Simulation summary

## Al₃PtTi₂ (1 0 0) (space group #65), 9.5 Å film
LDA results
DOS within ~0.2 eV of EF: 0.762 states/eV per atom

## BaCuTe₃Y (space group #63), zinc substitutional on copper (Zn_{Cu}), 16.7% Zn
r2SCAN results
unit-cell parameter a: 4.429 angstrom
b-axis lattice constant: 15.01 angstrom
cell parameter along the c axis: 11.45 angstrom
average nearest-neighbor distance at the 4-coordinate dopant site: 2.668 angstrom
relative change in volume per atom: 0.497 %

## Au₉Mg₂Zn (space group #123), gallium substitutional on gold (Ga_{Au}) (site 1 of 4), 1 in 18
HSE06 results
remark: doubtful
ΔE_sub: 0.04 eV

## GdRhSi (space group #62)
PBEsol results
DOS within ~0.4 eV of EF: 0.566 states/eV per atom
spin polarization near the Fermi level: -9.43 %
shear modulus (VRH average): 59.83 GPa
Hill-averaged Young's modulus: 155.2 GPa
highest spin moment of any atom: 7.020 Bohr magnetons
VRH Poisson's ratio: 0.297